Computed values

Compound  Space group  Functional  Volume per atom [Å^3/atom]
CsKTeS$_{2}$  Cmc2$_{1}$  r²SCAN+rVV10  32
K$_{3}$Cd$_{2}$F$_{7}$  Cmc2$_{1}$  r²SCAN  17